DFT results

Q: What does DFT-HSE06 give for a three-Si-backbonded C dangling bond plus NH₂ near the interface between SiO₂ and the polar faces of 4H-SiC (1.0 Å inside 4H-SiC from interface 2, SiO₂/4H-SiC on the (0001̄) C face) (remark: one site in one model; the site was built around H, so may be tight; a lower structure may be missing; its depth differs with its charge; not checked against measurements)?
A: The Eb (positive if bound) relative to an isolated NH₂ radical at fixed charge +1 is 3.17 eV, the Eb (positive if bound) relative to an isolated NH₂ radical at fixed charge 0 is 2.38 eV, the binding energy (positive if bound) relative to a free NH2 radical (Fermi level at the VBM of 4H-SiC) is 2.98 eV, the binding energy (positive if bound) relative to a free NH2 radical (Fermi level at mid-gap of 4H-SiC) is 2.38 eV and the binding energy (positive if bound) relative to a free NH2 radical (Fermi level at the CBM of 4H-SiC) is 1.02 eV.

Task: estimate the DFT-r2SCAN result for a Ge dangling bond (backed by three O) with added NH2 near the interface of GeO2 on Ge(001) (d_int = 3.6 Å (in a-GeO₂, from interface #2)) (remark: one site in one model; a nearby site is lower; a lower state of another sort isn't counted; the site was built around H, so may be tight; a lower structure may be missing; not checked against measurements).
Answer: Eb (positive if bound) relative to an isolated NH₂ radical at fixed charge 0 3.56 eV, binding energy (positive if bound) relative to a free NH₂ radical, Fermi level at the VBM of Ge 3.56 eV, binding energy (positive if bound) relative to a free NH₂ radical, Fermi level at mid-gap of Ge 3.56 eV and NH₂ binding energy vs. the free radical, positive when bound, EF at the Ge CBM 3.56 eV